According to RPBE on rescaled r2SCAN geometries, a pair of oxygen interstitials in Cu (Fm-3m) (108-site cell, pair separation 2.54 Å, 2 common host neighbours, 6 Cu neighbours for each O) (remark: not checked against measurements) has an E_b (positive if bound) of 0.274 eV.